DFT results

With DD-PBE0 on HSE06 geometries, we obtain for the point defect Va_Zn in monoclinic InGaZnO4 (P2/m) (Ga and Zn ordered in rows, charge -1, spin 1/2, about Cs symmetry, nucleus: In with 6 O at 2.14 to 2.21 Å, 3.98 Å from the atom with the most spin) (remark: this charge is never the stable one; the isotropic part lacks core polarization) a ¹¹⁵In isotropic hyperfine constant of -13.5 MHz and a ¹¹⁵In dipolar hyperfine coupling T (A∥ = A_iso + 2T) of -0.23 MHz.

Calculations on the reaction HfCl4 → HfCl3* + Cl* at a full inhibitor layer of hexanethiol (bound by HexSH → C6H13S* + ½ H2; 6.1 per nm²) on bare Cu(111) (1.48 nm² cell, gas at 10 Pa) with transition-state theory on optB88-vdW//r2SCAN+rVV10 (remark: not checked against measurements; an inhibitor lifts off the surface, over an unknown barrier; from a constrained structure, not a true saddle; includes a rearrangement of the surface; the inhibitors move aside, over an unknown barrier; the top may be a constrained point on the way into the layer; with estimated vibrations) yield an Arrhenius activation energy of the surface reaction starting from the adsorbed state at 250 °C of 1.91 eV, a log10 of the rate constant from the adsorbed state in s⁻¹ at 250 °C of -5.7 and a base-10 logarithm of the per-site forward rate in s⁻¹ at 250 °C, assuming no reverse reaction of -15.4.